Simulation summary

According to LDA (SIESTA, on a learned potential's structure, single-ζ), a Σ5(210) Cu grain boundary with C at both interstitial site 1 and the loose substitutional site (2-fold supercell) has a RA of 0.8304 fΩ m².
According to LDA (CP2K, on a learned potential's structure), the second variant of the Σ19(116) boundary in molybdenum with the atom at the large-volume site removed from a 2-fold cell has a RA of 0.8912 fΩ m².
According to LDA (SIESTA, unrelaxed, basis: double-ζ polarised), a Σ3 twist (110) grain boundary in Mo with S for its roomy atom and S for its tight atom, in a 2-fold cell has a RA of 1.007 fΩ m².
At the LDA (CP2K, unrelaxed, minimal basis) level, a (20-21) grain boundary in ruthenium with sulfur occupying interstitial position 1 shows a RA of 0.4254 fΩ m².
At the LDA (SIESTA, on a learned potential's structure, single-ζ) level, the Cu Σ13(510) GB with the atom at its large-volume site removed and the atom at its small-volume site replaced by S shows a RA of 0.5333 fΩ m².
At the LDA (SIESTA, on a learned potential's structure, single-ζ) level, the Ru(31-40) GB shows a RA of 0.6703 fΩ m².
At the r2SCAN (our DFT code, on a learned potential's structure, lead ang: 30, transmission mesh ang: 180) level, a (10-12) grain boundary in ruthenium where C occupies void 2 and O replaces the host atom at the compressed site shows a RA of 0.6346 fΩ m².
At the LDA (CP2K, on a learned potential's structure) level, a Σ3(112) grain boundary in Cu with a vacancy at the compressed site (2-fold supercell) shows a RA of 0.172 fΩ m².